formula; space group; case; functional; remark; result
silica; I-42d, No. 122; at a pressure of 6 GPa; r²SCAN; doubtful; direction-averaged hole mass mh (harmonic mean) 4.973 mₑ
PbLaCsF6; P321, No. 150; P3 ordering, 40% unlike pairs; TASK; doubtful; direction-averaged hole mass mh (harmonic mean) 4.103 mₑ
AgH2OCl; Pmma, No. 51; (001)-plane biaxial strain: +2%; MGGAC; doubtful; direction-averaged hole mass mh (harmonic mean) 1.119 mₑ
Ge2SeTe; Pmn21, No. 31; -; SCAN; -; direction-averaged hole mass mh (harmonic mean) 0.209 mₑ
C16H11ClO; P1, No. 1; -; LDA; -; direction-averaged hole mass mh (harmonic mean) 2.733 mₑ
ZnWO4; I41/a; -; GGA-PBEsol; -; direction-averaged hole mass mh (harmonic mean) 2.643 mₑ
Ga3Al4P6As; R3m; -; GGA-PBEsol; -; direction-averaged hole mass mh (harmonic mean) 0.270 mₑ
HfBi2BaO6; R3, No. 146; -; r²SCAN; doubtful; direction-averaged hole mass mh (harmonic mean) 2.087 mₑ
CdZn2Mg3S3Se3; Cm, No. 8; -; GGA-PBEsol; -; direction-averaged hole mass mh (harmonic mean) 0.434 mₑ
PdKCsSi2; P3m1, No. 156; lattice parameters set to CsRbPdSi2 values; HSE12; doubtful; direction-averaged hole mass mh (harmonic mean) 0.550 mₑ
C6H12N2PdS4; P-1, No. 2; (100)-plane biaxial strain: -1%; rVV10; -; "direction-averaged hole mass mh (harmonic mean) 2.396 mₑ; energy relative to the unstrained structure 0.128 meV per atom; mean in-plane normal stress in the tension-positive convention -0.131 GPa"
Si6H22N2O6P2; P21/c; -; vdW-DF-C09; doubtful; direction-averaged hole mass mh (harmonic mean) 3.089 mₑ
arsenic(III) oxide; R3m, No. 160; -1% strain applied along the [1-100] axis; r2SCAN+D3(BJ); -; "direction-averaged hole mass mh (harmonic mean) 1.150 mₑ; energy relative to the unstrained structure 0.741 meV per atom; σ_uniaxial (tensile > 0) -1.317 GPa"
ThK4Se4; C2/m, No. 12; -; GGA-PBEsol; doubtful; direction-averaged hole mass mh (harmonic mean) 1.374 mₑ
RbBaCl3; R-3; -; r²SCAN; doubtful: two programs disagree under PBEsol; direction-averaged hole mass mh (harmonic mean) 2.680 mₑ
ScGeBiTe4; -; two-dimensional (2D) nanosheet, isotropic in-plane strain of +3%; GLLB-SC; -; direction-averaged hole mass mh (harmonic mean) 0.708 mₑ
Bi2Sr5OTe; P4/mmm, No. 123; at a pressure of 1.5 GPa; GGA-PBEsol; -; direction-averaged hole mass mh (harmonic mean) 0.153 mₑ
InAlAgLiS4; I-4, No. 82; -; GGA-PBEsol; doubtful; direction-averaged hole mass mh (harmonic mean) 0.810 mₑ
VBaI4; P2/m, No. 10; -; r2SCAN+D3(BJ); doubtful; direction-averaged hole mass mh (harmonic mean) 2.699 mₑ
HP1-silicon disulfide; -; [010]–[100] shear strain: +1.2%; TASK; -; direction-averaged hole mass mh (harmonic mean) 1.954 mₑ
CuCN; P6mm; -; PBEsol+D3(BJ); doubtful: it relaxed to a cell whose proportions differ from the given one's by over 8%; direction-averaged hole mass mh (harmonic mean) 1.946 mₑ
C20H14N2; P-1, No. 2; at a pressure of 3 GPa; vdW-DF2; -; direction-averaged hole mass mh (harmonic mean) 2.605 mₑ
CsNaBr2; P4/nmm; +1.5% biaxial strain in the (001) plane; mTASK; doubtful; direction-averaged hole mass mh (harmonic mean) 1.694 mₑ
AlGaSb2; P3m1, No. 156; -; TM; -; direction-averaged hole mass mh (harmonic mean) 0.137 mₑ
SbAs3Se6; P21/m, No. 11; +1.6% strain applied along the [100] axis; r2SCAN+D3(BJ); -; "direction-averaged hole mass mh (harmonic mean) 0.532 mₑ; energy relative to the unstrained structure 0.532 meV per atom; σ_uniaxial (tensile > 0) 0.433 GPa"
BaSrHfS4; Cmmm; -0.5% biaxial strain in the (001) plane; r2SCAN+SOC; doubtful; direction-averaged hole mass mh (harmonic mean) 0.878 mₑ
AgNCO; Cm, No. 8; -; r2SCAN+rVV10; -; direction-averaged hole mass mh (harmonic mean) 1.575 mₑ
Ti3Si4C7; R3m, No. 160; (0001)-plane biaxial strain: +1.6%; HLE16; -; direction-averaged hole mass mh (harmonic mean) 2.926 mₑ
Sn2CdO2Cl2; C2/m, No. 12; -; LDA; -; direction-averaged hole mass mh (harmonic mean) 1.107 mₑ
MoCl6; P-31m; -; TASK; -; direction-averaged hole mass mh (harmonic mean) 2.750 mₑ
C20H14S2; P21/c, No. 14; at a pressure of 3 GPa; TASK; -; direction-averaged hole mass mh (harmonic mean) 1.928 mₑ
SnMgP2O8; C2/m, No. 12; -; mBJ; doubtful; direction-averaged hole mass mh (harmonic mean) 2.658 mₑ